Simulation summary

| compound | system | functional | remark | O 1s binding energy (referenced to the vacuum level of the adsorbate-free surface, calibrated to one measured line) [eV] | oxygen 1s core-electron binding energy shift (ΔCEBE) from the same level in the substrate [eV] |
|---|---|---|---|---|---|
| α-cristobalite SiO₂(101) slab with single (Q3) silanols at a coverage of 4.9 nm⁻² | surface O atom (bonded to H and Si, and to Zr of the adsorbate; donating an H bond to O; level with the adsorbate-free surface's top heavy atom) beside the adsorbed product of the step O-SiMe3* + ZrCl4 → O-ZrCl3* + SiMe3Cl (earlier: SiMe3(NMe2) binds at O-H and loses NMe2 as HNMe2), coverage 0.61 × 10¹⁴ cm⁻² | PBEsol ΔSCF on r2SCAN+rVV10 geometries | its lab check passed, but had no case like this; the product may have lower forms | 539.16 | 1.22 |